Calculated properties

Within r²SCAN+rVV10, Sn₄Ba₃P₆ (space group P2₁/m) is found to have a valence-band separation E_v1 − E_v2 of 0.05 eV.

Within r²SCAN+rVV10, CdK₂Br₂F₂ (space group I4/mmm) is found to have a valence-band separation E_v1 − E_v2 of 0.00 eV.

C₂H₄N₆O₄ (space group P1̄) was studied in r²SCAN+rVV10, where its valence-band separation E_v1 − E_v2 equals 0.02 eV.

Within r²SCAN+rVV10, BiLiK₂ (space group Cmcm) is found to have a valence-band separation E_v1 − E_v2 of 0.06 eV.